Computed values

Mo2WC3 (P-6m2, #187); AM05 (remark: doubtful: it includes the strain energy of another functional's geometry); formation energy per atom -0.22 eV atom⁻¹